Computed values

[r²SCAN ΔSCF on r²SCAN+rVV10 geometries] OH-terminated amorphous SiO₂ (4.1 OH nm⁻²), C atom (in CO2; bonded to 2 O, and to O of the surface) of reacted CO2 (inserted into a surface Si-O bond), areal coverage of 0.69 per square nanometer (remark: not checked against measurements; one small patch, and a learned potential made the glass; the surface is metastable, as it has a lower form; other products may be lower; less sure, as electrons probably drifted into a level that the hole pulls down): C 1s core-level shift with respect to C bound to 2 O atoms in gaseous CO₂ = -0.90 eV, final-state relaxation contribution to the C 1s chemical shift from carbon bonded to 2 oxygen atoms in the free CO₂ molecule = -2.15 eV